formula & space group & functional & volume per atom [Å³ per atom] \\
\hline
ordered Ge0.125Si0.875 & No. 215 & DFT-PBEsol & 20 \\
MnZn12 & No. 204 & DFT-PBEsol & 14 \\